Computed values

HSE06-D3(BJ)//r2SCAN+rVV10 with a ωB97M-V cluster correction run on α-cristobalite SiO2(101) slab with 4.9 single Si–OH groups per square nanometer of surface, reaction O-Zr(NEtMe)3* + H2S → O-Zr(NEtMe)2(SH)* + HNEtMe (co-reactant's ligand exchange; following O-H* + Zr(NEtMe)4 → O-Zr(NEtMe)3* + HNEtMe; the grafted Zr is bonded to one O and one OH of the surface), slab area 1.63 nm² per cell (remark: not checked against measurements) finished: adsorption energy prior to reaction (negative values indicate binding) = -0.47 eV, E(separated products) − E(separated reactants) = -0.25 eV, energy of the adsorbed products relative to the separated reactants, prior to desorption = -1.16 eV, volatile by-product desorption energy = 0.91 eV
DFT-PBEsol run on periodic (001) heterostructure of alternating BaTiO3 and BaSnO3 perovskite layers, 2 and 2 cation planes in turn, stress-free, space group Amm2, pseudocubic axes a ≤ b, single domain at 0 K and fixed strain (remark: the same calculation in r2SCAN+rVV10 missed its lab check; its symmetry isn't settled) finished: average static permittivity ⟨εs⟩ = 27.2, ε⊥(ω = 0) normal to the layers = 32.3, static κ along the a axis = 24.7, total (electronic + ionic) dielectric constant along b = 24.7, static εr along c = 32.3
rev-vdW-DF2 run on reaction Mo((CH3)3CN)2(N(CH3)2)2* → Mo((CH3)3CN)2(CH3NCH2)(N(CH3)2)* + H* on Si-terminated tetragonal MoSi2(112) precovered with 4.8 H per nm², cell cross-section 1.65 nm^2 (remark: this method missed its lab check on clean surfaces' barriers; the barrier may be far too high, as the path may not begin at the reactant's lowest pose; the surface itself rearranges; the layer rearranges into a higher form than its reference, and a lower one may exist) finished: forward barrier Ea,fwd, referenced to the adsorbed reactant = 1.07 eV, apparent activation energy relative to the gas-phase reactant = -1.78 eV, ΔETS relative to the clean surface (gas-phase reference for both) = -0.06 eV
hybrid DFT (HSE06) run on monoclinic Ga1 In1 O4 Zn1 (space group P2/m), complex of hydrogen at an interstitial site and the oxygen self-interstitial, no cation disorder, net spin moment per supercell 1 μB in charge state 0 and 0 μB in charge state -1 (remark: one charge is never the lowest (negative U); the carrier moves to other atoms on the way, and a lower barrier may exist; such barriers missed their lab check, and real ones can be far lower) finished: Eb,p (classical, CC diagram, q = -1 before capture) = 0.13 eV, Eb (Marcus), hole capture, q = -1 = 0.00 eV
r2SCAN on r2SCAN+rVV10 geometries run on 2H-MoS2 (P63/mmc) with Br on 1.56% of the S sites (5.8×10²⁰ cm⁻³), bulk layered crystal, periodic array of neutral dopants, at the undoped r2SCAN+rVV10 lattice, site symmetry m, no spin-orbit coupling (remark: not checked against measurements; another form is close in energy, and other methods may prefer it) finished: calculated mean energy of the majority-spin in-gap impurity band above the valence band maximum = 0.73 eV, calculated in-gap impurity band minimum above the VBM (majority spin) = 0.67 eV, calculated top of the majority-spin in-gap impurity band relative to the VBM = 0.79 eV, occupancy of the majority-spin in-gap impurity band = 99 %, Br contribution to the majority-spin impurity band in the band gap = 10 %, contribution of the atoms neighboring Br to the majority-spin in-gap impurity band = 60 %
rev-vdW-DF2//r2SCAN+rVV10 run on bulk solid ZrF4 (space group C2/c), etch reaction ZrF4(s) + 4 iPrOH(g) → Zr(OiPr)4(g) + 4 HF(g) (remark: only r2SCAN+rVV10 has a lab check's verdict) finished: overall ΔE per removed atom = 3.60 eV
hybrid DFT (HSE06) run on monoclinic HfO2 (space group P21/c), W on Hf's site next to interstitial H, charge 0, spin 1/2, about C1 symmetry, nucleus: Hf with 7 O at 2.06 to 2.25 Å, 3.5 Å from the atom with the most spin (remark: hardly checked against measurements for such a metal; the isotropic part lacks core polarization) finished: A_iso(¹⁷⁷Hf) = 8.66 MHz, dipolar ¹⁷⁷Hf hyperfine coupling constant T (A∥ = a_iso + 2T) = -0.25 MHz
harmonic transition-state theory on RPBE//rev-vdW-DF2 run on the reaction SiH3SiH2SiH2* → SiH3SiH2* + SiH2* on Si-terminated Mo5Si3(110) finished: log₁₀(k_−1/s⁻¹), reverse step, per site with θ = 1 for each reacting adsorbate, T = 300 °C = 3.4